GW (G0W0 from PBE) gives monoclinic ordered MoS1.75Se0.25 (Pm) (+2.25% uniaxial deformation along [010]) a theoretical Eg of 1.09 eV.